DFT results

binary-encounter-Bethe (BEB) theory on Hartree-Fock orbitals with an ωB97M-V threshold gives gaseous GaBr2 (name: gallium dibromide) (remark: not checked against measurements) a total cross section for ionization by electron impact at 10 eV of 0.119 Å², a total cross section for ionization by electron impact at 12 eV of 0.488 Å², a total cross section for ionization by electron impact at 15 eV of 2.38 Å², a total cross section for ionization by electron impact at 20 eV of 5.25 Å², a total cross section for ionization by electron impact at 30 eV of 8.45 Å² and a total cross section for ionization by electron impact at 50 eV of 10.6 Å².

r2SCAN+rVV10 gives a regular As-As bond near the interface of Al2O3 on As-terminated In0.5Ga0.5As(001) (1.2 Å into the In0.5Ga0.5As from interface 1, the upper As-terminated (001) face of In0.5Ga0.5As against Al2O3, total charge 0, reaction: among the atoms of As-As + HF, a step that breaks As-As, Al-O and F-H and forms As-As, As-H, Al-F and Al-F) (remark: one path at one site in one model; an end point may not be fully relaxed; the path dips below its start; not checked against measurements) a ΔE = E_final − E_initial of -1.48 eV.

HSE06 on r2SCAN geometries predicts that an O atom (bonded to 2 In and 1 Ga; 2.95 Å from the defect) at interstitial H (charge +1; as a hydroxyl; nearest metals Zn at 2.3 Å, Ga at 2.5 Å, In at 2.6 Å, Zn at 2.8 Å and In at 2.9 Å) in InGaZnO4 (amorphous, low density, 5.53 g/cm³) (remark: such values missed their lab check; a learned potential made the glass) has an oxygen-17 quadrupolar coupling C_Q of 4.88 MHz.

r2SCAN-D4//ωB97X-D3(BJ) predicts that the gas-phase dissociative electron attachment e⁻ + Si2H5(NiPr2) → SiH3SiHN(CH(CH3)2)2 + H⁻ (parent molecule: (diisopropylamino)disilane) (remark: not checked against measurements) has a thermodynamic threshold energy at 0 K of 2.74 eV.

r2SCAN+rVV10 gives the reaction Mo(CO)6 → Mo(CO)5* + CO at a full inhibitor layer of bis(dimethylamino)dimethylsilane (bound by SiMe2(NMe2)2 + H* → SiC4H12N* + C2H7N; 1.8 per nm²), less one molecule per cell, on amorphous Al2O3 with 7.2 OH per nm² (1.11 nm² cell) (remark: an unconfirmed saddle; one patch of a glass that a learned potential made; the slab has a lower form) a Bader net atomic charge of the reacting O at the saddle point of -1.39 e, a Bader net atomic charge of the reacting Mo at the saddle point of 1.50 e and a Bader net atomic charge of the reacting C at the saddle point of 1.08 e.

B3LYP-D4/C-PCM with no outer waters gives the dication [Ga(C6H5O)(H2O)5]²⁺ in water (octahedral, singlet, ligand bound by 1 phenolic O; ligand, in any protonation state: phenolate) an O–H bond length of the H with the most positive partial charge of 0.973 angstrom, a zero-point energy (ZPE) of 581.3 kJ mol⁻¹ and a number of atoms coordinated to Ga of 6.

ωB97M-V//ωB97X-D3(BJ) predicts that gaseous CoOBr⁺ (rearranged, cation of: bromooxocobalt) has a multiplicity of the most stable spin state of 4.

B2GP-PLYP-D3(BJ)//ωB97X-D3(BJ) predicts that the gas-phase ion-pair formation e⁻ + HfMe4 → HfMe3⁺ + CH3⁻ + e⁻ (remark: not checked against measurements) has a thermodynamic threshold energy at 0 K of 9.73 eV.

rev-vdW-DF2//r2SCAN+rVV10 gives the reaction [CH3O]* + Ru(EtCp)2 → EtCp* + [CH3O]Ru(EtCp) (Ru(EtCp)2 = bis(ethylcyclopentadienyl)ruthenium) at a full inhibitor layer of trimethoxy(propyl)silane (bound by Si(nPr)(OMe)3 → SiC5H13O2* + CH3O*; 1.7 per nm²) on bare TiN(100) (1.78 nm² cell) (remark: not checked against measurements; from a constrained structure, not a true saddle) a TS energy relative to separated reactants of 5.66 eV.

rev-vdW-DF2 predicts that the reaction MoOCl4* → MoOCl3* + Cl* on Si-terminated tetragonal MoSi2(112) precovered with 12.1 O per nm² (1.24 nm² cell) (remark: this method missed its lab check on clean surfaces' barriers; the surface itself rearranges; it may split as it lands; the layer has a lower arrangement that the search missed; may include a further rebuilding of the surface; the products may have a lower form, or attract; the top lies below the separated reactants or products) has a reverse activation barrier from the separately adsorbed products of -0.24 eV.

optB88-vdW//rev-vdW-DF2 gives the reaction 2 Ru(chd)(CO)3(g) + 9 SiH2Cl2(g) → Ru2Si3(s) + 2 C6H6(g) + 6 SiHCl3(g) + 6 CO(g) + 8 H2(g) (chd: 1,3-cyclohexadiene) (remark: this method missed its lab check, putting depositions too far uphill) an E_elec(products) − E_elec(reactants) of 1.68 eV, a reaction free energy at 200 °C with each gas at 1 bar of -5.62 eV, a reaction free energy at 300 °C with each gas at 1 bar of -6.93 eV and a reaction free energy at 400 °C with each gas at 1 bar of -8.24 eV.

transition-state theory on HSE06-D3(BJ)//r2SCAN+rVV10 gives the reaction O-H* + BuCN → O-(BuCN·H)* (BuCN = pentanenitrile) on a-HfO2 with a surface OH coverage of 6.7 per nm² (supercell area 1.19 nm², p_gas = 10 Pa) (remark: r2SCAN+rVV10 missed its lab check on sticking probabilities; one patch of a glass that a learned potential made) an Arrhenius activation energy of the surface reaction starting from the adsorbed state at 250 °C of 1.29 eV, a lg(k/s⁻¹) for the reaction starting from the adsorbed state, 250 °C of -1.8, a lg(k_rev/s⁻¹), T = 250 °C of -0.4 and a log10 of forward reaction events per site per second at 250 °C, disregarding the reverse reaction of -4.4.